At the r2SCAN+SOC level, a neutral Pt-on-Y antisite in Y2Pt2Bi (P4/mbm) (30-atom cell, from the pure elements) (remark: doubtful: it includes the strain energy of another functional's geometry) shows a ΔE_f of 3.1 eV. At the r2SCAN+rVV10 level, the point defect V(O)^{0} in LiTiNO (No. 59) (32-atom supercell, referenced to the pure elements) shows a ΔE_f of 6.2 eV. At the SevenNet-l3i5 (machine-learned potential) level, a (110)-oriented surface of titanium vanadium gallium sulfide Ti2V2GaS8 (No. 44) (film 4.8 angstroms in thickness) shows a surface energy γ of 0.2 J/m^2. According to LC-ωPBE, Te substituting for S (site 6 of 8) in AsS2 (P21) (3.12% Te) has a computed largest E_g near the Fermi energy of 6.643 eV and a computed energy separation between the highest filled and lowest empty states of 6.643 eV. At the SCAN+rVV10 level, Mo2CoAl9 intermetallic (No. 1) shows a density of states within about 0.4 eV of the Fermi energy of 0.469 states/eV per atom. At the r2SCAN level, a (100)-oriented surface of Sc3Sb2Te (No. 12) (film 14.5 angstroms in thickness) shows a surface energy γ of 0.5 J/m^2. At the r2SCAN+SOC level, the (110) surface of TaW5 (C2/m) (12.0 Å film) shows a computed band gap of 0.0 eV. At the r2SCAN level, Zn substituting for Al (site 2 of 3) in FeAl6 (Cmcm) (1 in 24) shows a substitution energy E_sub of 0.0 eV.